Computed values

According to GGA-PBEsol, ordered MgSe0.25Te0.75 (R3m) has a heat of formation of -0.90 eV/atom. At the r²SCAN level, ordered Sn0.125Ge0.875 (Amm2) shows a heat of formation of 0.04 eV/atom. At the PET-MAD-S 1.6 (machine-learned potential) level, NbW3C2N2 (Pmm2) shows a heat of formation of -0.47 eV/atom. At the GGA-PBEsol level, CoPd3Ge2Si2 (Pm) (remark: doubtful: it includes the strain energy of another functional's geometry) shows a heat of formation of -0.50 eV/atom. According to r²SCAN, CoNiGeSi (P21/m) (remark: doubtful: it includes the strain energy of another functional's geometry) has a heat of formation of -0.31 eV/atom. According to PET-OMat-S (machine-learned potential), the Co-Ag-Al compound CoAg2Al5 (P-3m1) has a heat of formation of -0.10 eV/atom. At the MACE-MPA-0 (machine-learned potential) level, GeScInTe4 (I-4m2) shows a heat of formation of -0.48 eV/atom. According to GGA-PBE, HfTi3Si3Ge (Pm) has a heat of formation of -0.72 eV/atom. At the PET-OMat-S (machine-learned potential) level, cesium scandium silver chloride (Cs2ScAgCl6) (P4/mmm) shows a heat of formation of -1.95 eV/atom. At the GGA-PBEsol level, barium yttrium tantalum fluoride (Ba2YTaF12) (C222) shows a heat of formation of -3.74 eV/atom. According to PBE+U, Ba3V4O9 (C2) has a heat of formation of -2.73 eV/atom. At the LDA level, lead titanium tin oxide (Pb2TiSnO6) (P4mm) (remark: doubtful: it includes the strain energy of another functional's geometry) shows a heat of formation of -2.10 eV/atom.